Calculated properties

| Compound | Symmetry | Method | Conduction-band effective mass [m₀] |
|---|---|---|---|
| Se3S5 | P1 | HSE06+D3(BJ) | 0.63 |
| ordered InTe0.5S0.5 | R3m | TASK | 0.21 |
| PbKBr3 | Cmcm | EV93 | 0.55 |
| YSiTe3 | P-31m | LDA+SOC | 0.44 |